With r2SCAN, we obtain for Ga2In2La3 (C2/m) a minimum distance between any two atoms of 2.530 angstrom.
Calculations on the (001) surface plane of Sn2Ni8Sb (Immm) (10.9 Å thin film) with LDA yield a calculated bandgap of 0.00 eV.
With HSE06, we obtain for Zn2CuP2O8 (P-1) a calculated E_LUMO − E_HOMO of 3.936 eV and a maximum site-projected spin moment of 0.776 Bohr magnetons.
With r2SCAN, we obtain for the Ru_Fe defect in CoFeAs (P-62m) (site fraction 1/9) an electronic DOS in a window of about ±0.4 eV centered on the Fermi energy of 0.636 states/eV per atom, a spin polarisation near the Fermi level of -33.76 %, a total magnetization of the cell of 25.28 Bohr magnetons and a maximum site-projected spin moment of 2.853 Bohr magnetons.